Simulation summary

| Crystal | Space group | System | Method | Remark | Result |
|---|---|---|---|---|---|
| BaCu2S2 | I4/mmm | - | GGA-PBEsol | doubtful | orientationally averaged effective hole mass (harmonic average) 0.309 m_e |
| platinum(II) sulfide | P42/mmc, #131 | P = 10 GPa | PET-OMAD-S (machine-learned potential) | - | elastic stiffness constant C44 25.23 GPa; Poisson's ratio from the Hill-averaged bulk and shear moduli 0.433; polycrystalline longitudinal sound velocity 4.460 km s⁻¹; isotropic aggregate VS 1.528 km s⁻¹; elastic Debye temperature θD 201.2 K |